DFT results

[HSE06] monoclinic WMo3S3Te5 (#6), phosphorus atom occupying a sulfur lattice site (P_S) (site 1 of 3), 8.33% P doping: theoretical largest gap near EF = 0.872 eV, theoretical ε(lowest unoccupied) − ε(highest occupied) = 0.000 eV